[DFT-HSE06] rock-salt MgO, N_O-N_O, charge -1, spin 1/2, about D2h symmetry, nucleus: Mg with 5 O at 2.11 to 2.13 Å and 1 N at 2.12 Å, 2.12 Å from the atom with the most spin, mean of 4 alike: ²⁵Mg quadrupolar coupling constant CQ = -3.95 MHz, η = 0.01, net spin within the atom's Voronoi cell = 0.015 electrons, s-orbital spin population in the atom's PAW sphere = 0.001 electrons, atomic p spin population ρp (PAW sphere) = 0.003 electrons, d contribution to the site's PAW-sphere spin magnetisation = 0.002 electrons